When SSc [P6_3/mmc, No. 194] (spin-paired calculation) is calculated with r2SCAN meta-GGA, the E_form is -2.12 eV atom⁻¹. Measurements on SSc (NaCl type, Fm-3m) find a formation enthalpy of -413 kJ/mol, or -2.14 eV/atom (298 K).